Calculated properties

C₄N₅S₃ in No. 2, at p = 4.5 GPa
functional: optB86b-vdW
density of states within about 0.4 eV of the Fermi level: 0.148 states/eV per atom

Ge₂LiP₃ in No. 8
functional: DFT (LDA)
density of states within about 0.4 eV of the Fermi level: 0.171 states/eV per atom
energy relative to the Imm2 order: 60.06 meV/atom

C₆HfNb₃Si₂ in No. 156, constrained to the HfTi₃Si₂C₆ lattice
functional: DFT-HSE06
density of states within about 0.4 eV of the Fermi level: 0.269 states/eV per atom

Pt3Ir2CuAl6 in Cmmm, on the lattice of Pt3Ni2CuAl6
functional: AM05
density of states within about 0.4 eV of the Fermi level: 0.307 states/eV per atom

ZrMn2Cd3 in P4/mmm
functional: DFT-r2SCAN
density of states within about 0.4 eV of the Fermi level: 0.540 states/eV per atom
largest spin moment on one atom: 3.916 μB

TiSn2 in Fddd
functional: DFT-HSE06
density of states within about 0.4 eV of the Fermi level: 0.472 states/eV per atom

Ta8SeS3 in I4mm, at 12 GPa
functional: DFT (LDA)
density of states within about 0.4 eV of the Fermi level: 0.488 states/eV per atom

FeAu4PdSb in P4/mmm
functional: DFT-HSE06
remark: not the ground state
density of states within about 0.4 eV of the Fermi level: 0.323 states/eV per atom
largest spin moment on one atom: 3.574 μB